Computed values

Ba2LaCu2CoO7 [Ima2] by r2SCAN → mean surface energy of the equilibrium shape 0.92 J/m², share of the equilibrium shape on its main form of face 48 %, flatness of the equilibrium shape 1.057, elongation of the equilibrium shape 1.04, sphericity of the equilibrium shape 0.93, formation energy of a 5 nm particle -2.038 eV per atom
Ge3SiO8 [P3221], (20-21) surface by r2SCAN → surface energy 1.2 J/m²